Calculated properties

WC gives Hg$_{4}$SSe$_{3}$ [Cm, no. 8] (remark: doubtful: it includes the strain energy of another functional's geometry) a heat of formation of -0.21 eV atom⁻¹.